Simulation summary

CH₃CHC* → CH₂CHC* + H* on the Si-terminated Mo₃Si(110) surface was studied in optB88-vdW//rev-vdW-DF2 (remark: the same calculation in rev-vdW-DF2 missed its lab check), where its intrinsic activation energy of the surface step, from the adsorbed reactant equals 1.09 eV.

Within rev-vdW-DF2, the elementary step SiHOH* + * → OH* + SiH* on Ru(0001) (remark: this method missed its lab check; a bond is so stretched that an adsorbate may be little more than its pieces; the barrier may be far too high, as the path may not begin at the reactant's lowest pose) is found to have an intrinsic activation energy of the surface step, from the adsorbed reactant of 1.35 eV.

Within DFT-HSE06, an O vacancy with added N near the interface of amorphous HfO2 on amorphous In2O3 (1.3 Å into the amorphous In2O3 from interface 1) (remark: one site in one model; one charge is only metastable; the glass itself may hold the carrier; includes a wider rearrangement of the stack; an unsure charge correction; this method missed its lab check) is found to have a Fermi level above the amorphous In₂O₃ VBM at which charge states +4 and +3 have equal formation energy of 2.08 eV and a Fermi level above the amorphous In₂O₃ VBM at which charge states +3 and -1 have equal formation energy of 2.51 eV.

Within DFT-r2SCAN, polar orthorhombic (Pca21) Hf₀.₅Zr₀.₅O₂ with Y on 6.25% of the cation sites and compensating vacancies on 1.56% of the O sites (in-plane lattice fixed to the polar phase's (001) plane at -3% biaxial strain, most stable orientation of this phase, one Hf₁₅Zr₁₅Y₂O₆₃ special quasirandom structure) (remark: not checked against measurements) is found to have a smallest of the three pseudocubic lattice parameters of 4.915 angstrom, an intermediate pseudocubic lattice parameter of 5.120 angstrom and a longest edge of the pseudocubic cell of 5.338 angstrom.

the dissociative attachment process e + COBr → O + CBr⁻ in the gas phase was studied in CCSD(T)//ωB97X-D3(BJ) (remark: not checked against measurements), where its 0 K thermochemical threshold energy equals 6.06 eV.

A Ga atom (bonded to 5 O; 3.98 Å from the defect) at interstitial H (charge +1; as a hydroxyl; nearest metals Zn at 2.5 Å, Zn at 2.6 Å, Ga at 2.7 Å, In at 2.7 Å and In at 2.9 Å) in a-In–Ga–Zn–O with cation ratio In:Ga:Zn = 2:2:1 was studied in HSE06 on r²SCAN geometries (remark: such values missed their lab check; a learned potential made the glass), where its quadrupole interaction constant C_Q of the ⁷¹Ga nucleus equals -17.5 MHz.

Experiment gives Si (Fd-3m) a defect level below the conduction band of 0.35 eV (for Re, donor, probably interstitial). Interstitial Re in diamond cubic Si (space group Fd-3m) (in its lowest form at each charge) was studied in DFT-HSE06, where its (+/0) defect level above the top of the valence band equals 0.77 eV, its linear pressure coefficient of ε(+1/0) − E_VBM equals -11 meV/GPa and its pressure coefficient of EC − ε(+1/0) equals -7 meV/GPa.

Within CCSD(T)//ωB97X-D3(BJ), gaseous Co(OAc) (name: (acetato)cobalt) (remark: not checked against measurements; spin-contaminated) is found to have a vertical ionization potential of 7.38 eV, an AIE of 7.09 eV, a vertical electron affinity (VEA) of 1.16 eV and an adiabatic electron affinity EA_ad (anion undergoes rearrangement) of 1.34 eV.